{"formula": "Ti8C5", "sg": "#166", "xc": "GGA-PBE", "density of electronic states g(E) within roughly 0.4 eV on either side of the Fermi level [states/eV per atom]": 0.511}
{"formula": "Zr3NbMo2N6", "sg": "#8", "case": "(010) plane strained biaxially by -0.5%", "xc": "r²SCAN", "density of electronic states g(E) within roughly 0.4 eV on either side of the Fermi level [states/eV per atom]": 0.226, "strain energy per atom [meV/atom]": 1.141, "direction-averaged in-plane stress σip (positive for tension) [GPa]": -3.032}
{"formula": "NbW2Mo", "sg": "#12", "case": "C2/m site ordering, fraction of unlike pairs = 67%", "xc": "GGA-PBEsol", "density of electronic states g(E) within roughly 0.4 eV on either side of the Fermi level [states/eV per atom]": 0.445, "E − E(P2/m ordering) [meV/atom]": -1.032}
{"formula": "NiPt7Si8", "sg": "Pm", "xc": "GGA-PBEsol", "density of electronic states g(E) within roughly 0.4 eV on either side of the Fermi level [states/eV per atom]": 0.266}